Calculated properties

- triclinic As₈O₁₁ (space group P1̄): r2SCAN with independent particles and G0W0's gap, at long wavelengths long-wave birefringence by independent particles 0.089, long-wave refractive index by independent particles 1.89
- tetragonal TiZrSr₂O₆ (space group P4/mmm): r2SCAN with independent particles and HSE06's gap, at long wavelengths long-wave birefringence by independent particles 0.014, long-wave refractive index by independent particles 2.08
- tetragonal MoMg₂SrN₄ (space group I4̄2m): r2SCAN with independent particles and HSE06's gap, at long wavelengths long-wave birefringence by independent particles 0.012, long-wave refractive index by independent particles 2.38
- orthorhombic SnCaSiS₄ (space group Pnma): r2SCAN+rVV10 with independent particles and HSE06's gap, at long wavelengths long-wave birefringence by independent particles 0.152, long-wave refractive index by independent particles 2.44
- tetragonal PtSrH₄ (space group P4/mmm): r2SCAN with independent particles and r2SCAN's gap, at long wavelengths long-wave birefringence by independent particles 1.410, long-wave refractive index by independent particles 2.85
- orthorhombic ScCuBaTe₃ (space group Cmcm): r2SCAN+rVV10 with independent particles and HSE06's gap, at long wavelengths long-wave birefringence by independent particles 0.201, long-wave refractive index by independent particles 3.00
- rhombohedral Mg₃SbAs (space group R3̄): r2SCAN with independent particles and r2SCAN's gap, at long wavelengths long-wave birefringence by independent particles 0.007, long-wave refractive index by independent particles 3.10
- AsTeI (space group P3m1): r2SCAN+rVV10 with independent particles and HSE06's gap, at long wavelengths long-wave birefringence by independent particles 0.484, long-wave refractive index by independent particles 3.99
- BaGaSnH (space group P-3m1): r2SCAN with independent particles and G0W0's gap, at long wavelengths long-wave birefringence by independent particles 0.635, long-wave refractive index by independent particles 4.02
- Sr2TiSnO6 (space group P21/c): r2SCAN with independent particles and G0W0's gap, at long wavelengths long-wave birefringence by independent particles 0.010, long-wave refractive index by independent particles 2.00
- ilmenite SnCdO₃ (space group R3̄): r2SCAN with independent particles and r2SCAN's gap, at long wavelengths long-wave birefringence by independent particles 0.032, long-wave refractive index by independent particles 2.08
- trigonal TaIn₂BrF₆ (space group P3̄): r2SCAN+rVV10 with independent particles and G0W0's gap, at long wavelengths long-wave birefringence by independent particles 0.079, long-wave refractive index by independent particles 1.82
- rhombohedral RbBrF₆ (space group R3̄m): r2SCAN with independent particles and HSE06's gap, at long wavelengths long-wave birefringence by independent particles 0.017, long-wave refractive index by independent particles 1.70
- CaLa2GeCl4 (space group R-3m): r2SCAN+rVV10 with independent particles and G0W0's gap, at long wavelengths long-wave birefringence by independent particles 0.321, long-wave refractive index by independent particles 2.69
- trigonal Ag₂NaHS₂ (space group P3m1): r2SCAN with independent particles and r2SCAN's gap, at long wavelengths long-wave birefringence by independent particles 0.182, long-wave refractive index by independent particles 2.54
- Tl2BaS2 (space group R-3m): r2SCAN+rVV10 with independent particles and r2SCAN+rVV10's gap, at long wavelengths long-wave birefringence by independent particles 0.028, long-wave refractive index by independent particles 2.74